Calculated properties

## zinc-blende GaN (No. 216), -2.4% [110] uniaxial strain, lateral dimensions fixed
HSE06@PBE results
theoretical band gap: 3.1 eV
lab value: unstrained GaN (cubic, F-43m): band gap 3.3 eV

## rhombohedral ordered In0.25Ga0.75S (No. 160)
r²SCAN+D3(BJ) results
theoretical band gap: 1.7 eV

## rhombohedral ScHfP2 (No. 166)
HSE06 results
theoretical band gap: 0.0 eV

## orthorhombic W2NiPt (No. 25), under an applied pressure of 2 GPa
HSE03+SOC results
theoretical band gap: 0.0 eV

## Sb2AsS2 (C2/m), +4.5% biaxial strain in the (100) plane
r²SCAN results
theoretical band gap: 0.7 eV

## hexagonal CsY2TlTe4 (No. 187)
GLLB-SC results
theoretical band gap: 2.3 eV

## Ca2NiN2 (C2/m), -0.5% uniaxial strain along [010]
LDA results
theoretical band gap: 0.0 eV

## trigonal CuAlF6 (No. 147)
HSE06 results
remark: doubtful
theoretical band gap: 3.7 eV

## AlB2-type PuB2 (P6/mmm)
LDA (VWN) results
remark: not the ground state
theoretical band gap: 0.0 eV

## rambergite (MnS), under an applied pressure of 1 GPa
PBEsol results
remark: not the ground state
theoretical band gap: 0.0 eV

## O1-NiO2 (No. 164), initial space group C2/m
PBE0 results
theoretical band gap: 3.0 eV

## SrZnF4 (Cmcm)
HSE06 results
theoretical band gap: 6.5 eV